Computed values

* monoclinic K9Mg8Sb7O30 (space group Cm): r²SCAN+rVV10 mean atomic volume 14.3 Å³ per atom
* orthorhombic WMoRu2 (space group Pmm2): r²SCAN mean atomic volume 14.6 Å³ per atom
* layered LiVO2 (space group R-3m): r²SCAN largest local moment 1.41 μ_B, magnetisation μ_0M 0.00 T, energetic preference for ferromagnetism over the lowest-lying alternative ordering -76 meV per magnetic atom
* Ra2PbSn2S5 (space group P-1), start: r²SCAN: G0W0@r²SCAN G0W0-corrected r2SCAN minimum direct band gap 2.36 eV, energy of the minimum direct gap above E_g in r²SCAN-based G₀W₀ 0.06 eV
* 2H-AuAlO2: r²SCAN ρ_calc 9.52 g/cm^3, energy relative to the most stable decomposition products 9 meV/atom
* Tl3Bi2Br9 (space group P-3m1): GGA-PBE ρ_calc 5.19 g/cm^3, energy relative to the most stable decomposition products 38 meV/atom, atomization energy per atom 2.46 eV atom⁻¹
* tetragonal ZrVGe (space group I4/mmm): GGA-PBE ρ_calc 6.98 g/cm^3, energy relative to the most stable decomposition products 10 meV/atom, atomization energy per atom 5.77 eV atom⁻¹, density of states at the Fermi level 0.55 per eV per atom
* tetragonal Li4BaS3 (space group I-42m): HSE06 calculated energy band gap 3.01 eV